First-principles data

| compound | symmetry | theory | result |
|---|---|---|---|
| Ti6VSb | Amm2 | r2SCAN | formation energy -0.17 eV per atom |
| K4Tl3Br8 | C2/m | r2SCAN+rVV10 | magnetic moment 0.02 μB per atom |
| C4H6CoO6 | P2_1/c | r2SCAN+U+rVV10 | field gradient Vzz (Co) 11.2 ×10²¹ V/m²; field gradient's asymmetry (Co) 0.33; quadrupole coupling size (Co) 114 MHz; highest NQR line (Co) 24.1 MHz |
| LiPt2 | Fd-3m | r2SCAN | mean Bader basin volume (Li) 3.9 Å³; mean Bader basin volume (Pt) 23.1 Å³ |
| Cu2Au6Ga | P4_2/mnm | r2SCAN | electrons per atom (filled shells, Ga 4p) 2.6; band centre from the Fermi level (filled shells, Ga 4p) -4.64 eV |
| Cr2IrC | R3m | r2SCAN | permittivity at 633 nm (ε1) 4.4; permittivity at 633 nm (ε2) 42 |
| Ca2YRhO6 | P2_1/c | r2SCAN | states at the Fermi level per eV per atom of its element (Ca 3d) 0.044; states at the Fermi level per eV per atom of its element (Y 4d) 0.073; states at the Fermi level per eV per atom of its element (Rh 4d) 1.96; states at the Fermi level per eV per atom of its element (O 2p) 0.26 |
| Fe6AlSn | P4/mmm | r2SCAN | permittivity at 633 nm (ε1) -4.1; permittivity at 633 nm (ε2) 16 |
| ZrTiCu4 | P4/mmm | r2SCAN | log moment slope with log volume 3.75; hydrostatic bulk modulus 141 GPa |
| SrCaPt10 | Pmmm | r2SCAN | states at the Fermi level per eV per atom of its element (Sr 4d) 0.11; states at the Fermi level per eV per atom of its element (Ca 3d) 0.080; states at the Fermi level per eV per atom of its element (Pt 5d) 0.54 |
| La2Mn3FeGe4 | P-4m2 | r2SCAN | formation energy -0.59 eV per atom |
| TlCoCrF6 | Cm | r2SCAN+U | mean Bader charge (Tl) 0.91 e; mean Bader charge (Co) 1.57 e; mean Bader charge (Cr) 2.07 e; mean Bader charge (F) -0.76 e |